- α-cristobalite SiO2(101) at a hydroxyl coverage of 4.9 nm⁻² (one OH per silanol Si), reaction Ta-O-H* + GaMe3 → Ta-O-GaMe2* + CH4 (next cycle's ligand exchange; following O-H* + TaCl5 → O-TaCl4* + HCl and then O-TaCl4* + H2O → O-TaCl3(OH)* + HCl and then O-TaCl3(OH)* + H2O → O-TaCl2(OH)2* + HCl and then O-TaCl2(OH)2* + H2O → O-TaCl(OH)3* + HCl and then O-TaCl(OH)3* + H2O → O-Ta(OH)4* + HCl; the grafted Ta is bonded to one O and one OH of the surface), simulation box cross-sectional area: 1.63 nm2: r²SCAN+rVV10 (remark: other bonds change too; charges from the smooth valence density) Bader charge QB (reacting O, TS) -1.29 e, Bader charge QB (reacting H, TS) 0.50 e, Bader charge QB (reacting Ga, TS) 1.41 e, Bader charge QB (reacting C, TS) -0.41 e